formula; space group; functional; remark; energy of mixing from Pb3STe2 and Pb3SSe2 in the P-3m1 structure [meV/atom]
Pb3STeSe; C2/m; r²SCAN+rVV10; doubtful: it includes the strain energy of another functional's geometry; 14.64